Computed values

[r²SCAN+U] BaCaMn₂O₆ [C222₁, No. 20]: maximum local magnetic moment = 2.55 μB, μ_0M_s = 0.00 T, ferromagnetic stabilization energy relative to the lowest competing magnetic order = -38 meV per magnetic atom
[r²SCAN+D4] TeSe₂ [C2/m, No. 12]: V/N = 29 Å³ per atom
[r²SCAN+rVV10] FeTeI [I2₁2₁2₁, No. 24]: V/N = 33 Å³ per atom
[HSE06] La2Mn2SiO7 [P-421m]: V/N = 14 Å³ per atom
[r²SCAN+rVV10] Na₂NiF₄ [Cmmm, No. 65]: E_form = -2.7 eV atom⁻¹
[r2SCAN] Ca₆OsGa₂ [Immm, No. 71]: volumetric mass density = 3.65 g cm⁻³, atomization energy per atom = 3.06 eV atom⁻¹, density of states at the Fermi energy = 0.66 per eV per atom
[r2SCAN] lanthanum trifluoride [P6₃/mmc, No. 194]: calculated VBM–CBM gap = 6.8 eV; vs experimental value: LaF3 (P-3c1): band gap 9.7 eV
[PBE] Ta₂OsRh [P4/mmm, No. 123]: V/N = 16 Å³ per atom